Task: estimate the hybrid DFT (HSE06) result for a regular As-As bond with added H and F near the interface of Al2O3 on As-terminated In0.5Ga0.5As(001) (1.2 Å into the In0.5Ga0.5As from interface 1, the upper As-terminated (001) face of In0.5Ga0.5As against Al2O3) (remark: one site in one model; this method missed its lab check).
Answer: 75As isotropic hyperfine interaction at the main spin-bearing atom, charge state +1 166.6 MHz